[r²SCAN] fcc Cu Σ5(310)[001] symmetric tilt grain boundary with substitutional Bi, one Bi per 0.20 nm² of grain boundary, 0 K tensile test along the boundary normal without Poisson contraction, 40-site bicrystal, smallest width 3.6 Å, boundary separation 12 Å, strain referenced to the pristine bicrystal length, tensile positive: normal stress (at 0% strain) = -8.5 GPa, normal stress (at 3% strain) = -2.6 GPa, normal stress (at 6% strain) = 2.2 GPa, normal stress (at 9% strain) = 6.0 GPa, normal stress (at 12% strain) = 8.8 GPa, normal stress (at 15% strain) = 10.9 GPa
[RPBE] (101)[010] symmetric tilt grain boundary in C11b WSi2, 24-site bicrystal, 3.2 Å wide at its narrowest, GBs every 12 Å, 450 eV basis cutoff, strained along the GB normal at 0 K with lateral lattice constants fixed, ε = 0 at the pristine bicrystal length, positive = tensile: normal stress (at 0% strain) = 0.4 GPa, normal stress (at 3% strain) = 12.0 GPa, normal stress (at 6% strain) = 21.2 GPa, normal stress (at 9% strain) = 27.9 GPa, normal stress (at 12% strain) = 32.5 GPa, normal stress (at 15% strain) = 34.8 GPa
[r²SCAN] Re substituting for Mo at the Σ3 (111)[1-10] symmetric tilt grain boundary in bcc Mo, one Re per 0.17 nm² of grain boundary, 0 K tensile test along the boundary normal without Poisson contraction, 30-site bicrystal, smallest width 4.5 Å, boundary separation 14 Å, strain referenced to the pristine bicrystal length, tensile positive: normal stress (at 0% strain) = 0.1 GPa, normal stress (at 3% strain) = 9.8 GPa, normal stress (at 6% strain) = 18.0 GPa, normal stress (at 9% strain) = 24.5 GPa, normal stress (at 12% strain) = 29.6 GPa, normal stress (at 15% strain) = 33.6 GPa
[r²SCAN] Σ7 (321)[-111] symmetric tilt grain boundary in fcc Au, 44-site bicrystal, 5.1 Å wide at its narrowest, GBs every 12 Å, 450 eV basis cutoff, strained along the GB normal at 0 K with lateral lattice constants fixed, ε = 0 at the pristine bicrystal length, positive = tensile: normal stress (at 15.75% strain) = 10.3 GPa, normal stress (at 18% strain) = 7.7 GPa
[GGA-PBEsol] Bi substituting for Al at the Σ7 (321)[-111] symmetric tilt grain boundary in fcc Al, one Bi per 0.30 nm² of grain boundary, 0 K tensile test along the boundary normal without Poisson contraction, 52-site bicrystal, smallest width 4.9 Å, boundary separation 14 Å, strain referenced to the pristine bicrystal length, tensile positive (remark: a rearranged structure's, as it has already given way in part): normal stress (at 15% strain) = 6.3 GPa, normal stress (at 18% strain) = 7.1 GPa, normal stress (at 21% strain) = 7.4 GPa, normal stress (at 24% strain) = 8.0 GPa, normal stress (at 25.5% strain) = 8.1 GPa, normal stress (at 26.25% strain) = 8.1 GPa
[GGA-PBEsol] bcc W Σ3(111)[1-10] STGB (interstitial O at the boundary), one O per 0.17 nm² of grain boundary, 0 K tensile test along the boundary normal without Poisson contraction, 30-site bicrystal, smallest width 4.5 Å, boundary separation 14 Å, strain referenced to the pristine bicrystal length, tensile positive (remark: not fully relaxed): normal stress (at 12% strain) = 12.7 GPa
[GGA-PBEsol] the Σ5 (210)[001] symmetric tilt grain boundary in fcc Ir, pulled along its normal at 0 K with the lateral lattice held, 30-site bicrystal 3.9 Å across at its narrowest with boundaries 13 Å apart, 450 eV cutoff, strain counted from the clean bicrystal's length, tension positive: normal stress (at 0% strain) = 0.4 GPa, normal stress (at 3% strain) = 16.4 GPa, normal stress (at 6% strain) = 27.8 GPa
[GGA-PBEsol] Σ9 (221)[1-10] symmetric tilt grain boundary in CsCl-type NiAl, 56-site bicrystal, 4.0 Å wide at its narrowest, GBs every 14 Å, 450 eV basis cutoff, strained along the GB normal at 0 K with lateral lattice constants fixed, ε = 0 at the pristine bicrystal length, positive = tensile (remark: a lower structure of the boundary may exist; not fully relaxed): normal stress (at 23.25% strain) = 15.2 GPa, normal stress (at 24% strain) = 14.8 GPa